HSE06 hybrid DFT predicts that Sn adsorbed on free-standing single-layer 2H-MoTe2 (remark: such sites, shapes and spins missed their lab check) has a nearest-neighbor distance of the Sn atom (to Te) in the -1 charge state of 2.85 angstrom, a vertical height of Sn above the outermost atomic layer of the monolayer, charge state -1 of 2.68 angstrom and a q_Bader(Sn), charge state -1 of 0.06 e.
DD-RSH-CAM predicts that a tin substitutional on zinc (Sn_Zn) in zincblende ZnTe has a closest tin–tellurium distance, charge state +2 of 2.77 angstrom, a Δr(Sn) from the lattice site, q = +2 of 0.06 angstrom, a closest tin–tellurium distance, charge state +1 of 2.85 angstrom, a Δr(Sn) from the lattice site, q = +1 of 0.02 angstrom, a closest tin–tellurium distance, charge state 0 of 2.87 angstrom and a Δr(Sn) from the lattice site, q = 0 of 1.76 angstrom.